Computed values

Within r²SCAN-D4//ωB97X-D3(BJ), the reactant complex of the gas-phase ligand exchange AlH(CH3)2 + Al(N(CH3)2)3 → Al(N(CH3)2)(CH3)2 + AlH(N(CH3)2)2 (total electron spin 0) (remark: not checked against measurements) is found to have a ΔH(298 K) relative to separated reactants of -148.6 kJ/mol.
Sc at the Hf position (ScHf) in hafnium oxide (HfO2) (#29) (charge 0, spin 1/2, about C1 symmetry, nucleus: O with 3 Hf at 2.04 to 2.16 Å, 2.74 Å from the atom with the most spin) was studied in PBEsol on HSE06 geometries (remark: a lower, rearranged state exists; the electron may be partly the host's own), where its isotropic ¹⁷O HFCC equals -3.46 MHz, its axial component of the ¹⁷O hyperfine tensor, (A∥ − A_iso)/2 equals -5.10 MHz, its e²qQ/h for ¹⁷O equals 2.01 MHz and its N↑ − N↓ in the atom's Voronoi cell equals 0.031 electrons.
gaseous GeMe2I2 (name: diiododimethylgermane) was studied in binary-encounter-Bethe (BEB) theory on G0W0 levels//ωB97X-D3(BJ) (remark: not checked against measurements), where its total electron-impact ionization cross section at 10 eV equals 0.268 Å², its total electron-impact ionization cross section at 12 eV equals 2.16 Å², its total electron-impact ionization cross section at 15 eV equals 5.55 Å², its total electron-impact ionization cross section at 20 eV equals 10.8 Å², its total electron-impact ionization cross section at 30 eV equals 17.1 Å² and its total electron-impact ionization cross section at 50 eV equals 20.9 Å².
the product complex of the gas-phase ligand exchange W((CH3)3CN)2(N(CH3)2)2 + AlH3 → WH((CH3)3CN)2(N(CH3)2) + AlH2(N(CH3)2) (total electron spin 0) was studied in PW6B95-D3(BJ)//ωB97X-D3(BJ) (remark: not checked against measurements), where its ΔH(298 K) relative to separated reactants equals -197.3 kJ/mol.
the reactant complex of the gas-phase protolysis Cu(iPr-amd) + H2O2 → Cu(OOH) + HiPr-amd (singlet; HiPr-amd: N,N'-diisopropylacetamidine, iPr-amd: N,N'-diisopropylacetamidinate) was studied in ωB97X-D3(BJ), where its Cu–N distance (bond broken in the reaction) equals 1.87 angstrom, its Cu-N MBO (bond broken on reaction) equals 0.73, its H–O distance (bond broken in the reaction) equals 1.06 angstrom, its H-O MBO (bond broken on reaction) equals 0.81, its separation of the copper and oxygen atoms between which the reaction forms a bond equals 1.96 angstrom and its Mayer bond order of the new Cu–O bond made by the reaction equals 0.46.
Within r²SCAN+rVV10, the etch step (*Ge)(*GeH)2GeBr + Br(g) → (*GeH)2GeBr2 + *Ge• (Br• breaking the Ge-Ge back bond) on Ge(110), with one H on each top Ge atom (1.36 nm² cell) (remark: not checked against measurements; without the halogen atom's spin-orbit coupling) is found to have an E(product) − E(separated reactants) of -1.19 eV.
Within PBEsol ΔSCF on r²SCAN+rVV10 geometries, a surface O atom (bonded to H and Al, and to Ta of the adsorbate; donating 2 H bonds to O; 0.3 Å above the adsorbate-free surface's top heavy atom) beside intact adsorbed Ta(OEt)5 on hydroxylated α-Al2O3(0001) surface with 15.3 bridging OH groups per nm² (θ = 0.73 nm⁻²) (remark: its lab check passed, but had no case like this) is found to have an O 1s BE (vs. E_vac of the adsorbate-free surface, one-point calibration to experiment) of 536.02 eV and a XPS chemical shift of O 1s from the substrate component of 1.68 eV.
The reaction SiH4(g) → SiH3* + H* (dissociative adsorption; SiH3 goes to the As atom and H to the Ga atom) at two top atoms that face each other across a trough (bare Ga and bare As) on clean GaAs(110) (1.35 nm² cell) was studied in rev-vdW-DF2//r²SCAN+rVV10 (remark: r2SCAN+rVV10 missed its lab check on barriers), where its surface reaction barrier from the adsorbed reactant, E_act equals 0.63 eV, its transition-state energy relative to the separated reactants equals 0.35 eV, its reverse reaction barrier equals 0.49 eV and its overall reaction barrier, maximum energy rise from any state to a subsequent state equals 0.63 eV.
substitutional CH at the S site in a freestanding GaS monolayer was studied in r²SCAN+rVV10 + spin-orbit coupling (remark: such values missed their lab check), where its charge-state transition level (+1/0) referenced to the VBM equals 0.13 eV, its donor ionization energy (+1/0) equals 2.67 eV, its Fermi-level position of the +1/0 charge-state transition, with the vacuum level as zero equals -6.36 eV, its acceptor ionization energy (0/−1) equals 0.68 eV, its charge-state transition level (0/−1) under the CBM equals 2.12 eV and its Fermi-level position of the 0/-1 charge-state transition, with the vacuum level as zero equals -5.81 eV.
Within r²SCAN+rVV10, the etch step (*O)SiF3 + *Si-F → *O-*Si + SiF4(g), where the two that stay were already bonded before the step (SiF4 leaving, with a neighbour's F; once the site has reacted with 1 HF) on amorphous SiO2 with a surface F coverage of 4.1 nm⁻² (Si site with initial Si-F bond lengths of 1.56, 1.57 and 1.57 Å and Si-O of 1.61 Å, cleavage of the 1.61 Å bond, 1.45 nm² surface cell) (remark: one patch of a glass that a learned potential made; one site of one small amorphous model; the saddle covers only part of the step; the saddle may be that of another motion; the surface is metastable, as it has a lower form) is found to have a zero-point contribution to the activation barrier of -0.04 eV.
chd* → cyclo[CH2CHCHCHCHCH]* + H* over molybdenum (110) precovered with 1.7 C6H6 adsorbates per nm² (1.75 nm² cell, chd: 1,3-cyclohexadiene) was studied in harmonic transition-state theory on rev-vdW-DF2 (remark: this method missed its lab check on clean surfaces' barriers; may be too fast, as any rise to the separated fragments isn't counted), where its log10 of the forward rate constant in s⁻¹ at 200 °C equals 11.3, its log10 of the forward rate constant in s⁻¹ at 300 °C equals 11.6 and its log10 of the forward rate constant in s⁻¹ at 400 °C equals 11.9.
F_i migration in Re (#194) (along the fastest direction [001], p(F2) = 1 bar, assuming a dilute solution and no compound formation) was studied in r²SCAN + harmonic transition-state theory (remark: not checked against measurements; reaching this path from the most stable site may cost more), where its log10 P (permeability in atoms/m/s, T = 100 °C) equals -19.4, its log10 P (permeability in atoms/m/s, T = 400 °C) equals -2.9 and its log10 P (permeability in atoms/m/s, T = 800 °C) equals 4.8.